With r²SCAN, we obtain for Zn5Mg3 [Cmmm, #65] a reflectance (450 nm) of 88 %, a reflectance (550 nm) of 88 %, a reflectance (633 nm) of 87 % and a reflectance (650 nm) of 86 %.

With r²SCAN, we obtain for Sc6P2S [P21/c, #14] a reflectance (450 nm) of 33 %, a reflectance (550 nm) of 37 %, a reflectance (633 nm) of 39 % and a reflectance (650 nm) of 39 %.

Calculations on Pt3RuSr2Ge4 [P-4m2, #115] with r²SCAN yield a reflectance (450 nm) of 47 %, a reflectance (550 nm) of 60 %, a reflectance (633 nm) of 60 % and a reflectance (650 nm) of 60 %.

With r²SCAN, we obtain for Mg3Y3C [Fd-3m, #227] a reflectance (450 nm) of 50 %, a reflectance (550 nm) of 55 %, a reflectance (633 nm) of 60 % and a reflectance (650 nm) of 60 %.

Calculations on Sc2YS [R3m, #160] with r²SCAN yield a reflectance (450 nm) of 47 %, a reflectance (550 nm) of 51 %, a reflectance (633 nm) of 54 % and a reflectance (650 nm) of 55 %.

Calculations on TiFe4Ga3 [Pmmm] with r²SCAN yield a reflectance (450 nm) of 49 %, a reflectance (550 nm) of 54 %, a reflectance (633 nm) of 58 % and a reflectance (650 nm) of 59 %.

With r²SCAN, we obtain for Al8Cu3La3 [Immm, #71] a reflectance (450 nm) of 62 %, a reflectance (550 nm) of 59 %, a reflectance (633 nm) of 59 % and a reflectance (650 nm) of 60 %.

Calculations on CrCaC [P4/nmm, #129] with r2SCAN+rVV10 yield a reflectance (450 nm) of 32 %, a reflectance (550 nm) of 46 %, a reflectance (633 nm) of 40 % and a reflectance (650 nm) of 41 %.